DFT results

At the HISS level, a Si dangling bond (backed by two N and one O) with As in place of the Si near the interface of Si2N2O on Si(001) (3.4 Å into the amorphous Si2N2O from interface 2) (remark: one site in one model; not checked against measurements) shows a passivation reaction energy (negative if exothermic) exchanging atoms with grey As and Si (Fermi level at mid-gap of Si) of 2.88 eV.